First-principles data

Calculations on O vacancy in Ba2BiTaO6 [C2/m] (site 8j at 0.03 0.27 0.31) with r2SCAN with HSE06 band edges (remark: further charges may be stable; The perfect crystal gains by a distortion that a defect or a carrier set off in another calculation, so it is probably unstable at 0 K, and these numbers are for the undistorted form) yield a transition level above valence band (+2/0) of 2.16 eV and a transition level below conduction band (+2/0) of 1.37 eV.

Calculations on the (0001) surface plane of rhombohedral K2LiAlF6 (top layer a half layer of Li, then K, from the bulk band edges) with HSE yield an ionization energy of 8.41 eV.

With r2SCAN with HSE06 band edges, we obtain for a substitutional Zr impurity at the Sc site (Zr_Sc) in SrCuScSe2S [Cmcm] (in the growth that favours it most) (remark: further charges may be stable) a formation energy with Fermi level in mid gap of 0.01 eV.

Calculations on the (130) surface of BaLaCuO3 [Cmcm] (ending in O over CuO2, from the bulk band edges) with HSE yield an ionization energy of 4.67 eV.